Simulation summary

compound  space group  system  theory  computed band gap [eV]
MgCu<sub>2</sub>In<sub>2</sub>S<sub>5</sub>  Cm  (010) in-plane biaxial strain of +4.5%  HSE06 hybrid DFT  0.99
In2BaCl2Br2  C2/m  on the lattice of In2PbCl2Br2  SCAN+rVV10  2.63